Calculated properties

When a surface N atom (bonded to 2 H and Si, and to In of the adsorbate; donating 2 H bonds to N; 0.1 Å below the adsorbate-free surface's top heavy atom) beside intact adsorbed InCl3 on β-Si3N4(0001) with 6.0 NH2 and 6.0 NH per nm² (coverage 0.67 per nm²) is calculated with r²SCAN+rVV10, the smallest bonded N–H distance is 1.02 angstrom, the d_max(N–H) is 1.04 angstrom, the d(N–Si) is 1.79 angstrom, the d(N–In_ads) is 2.18 angstrom and the r(H···N) of the shortest donated H-bond is 1.85 angstrom.